Simulation summary

| formula | symmetry | case | functional | result |
|---|---|---|---|---|
| LaFeAl11 | P-1 | neutral Al interstitial, 26-atom cell | WC | average DOS within approximately ±0.4 eV of the Fermi level 0.456 states/eV per atom |
| trigonal AuCu<sub>5</sub>Sn<sub>6</sub> | P-31m, no. 162 | - | PET-OMat-S (machine-learned potential) | lowest zone-center optical phonon frequency (negative if imaginary) 57.06 cm^-1 |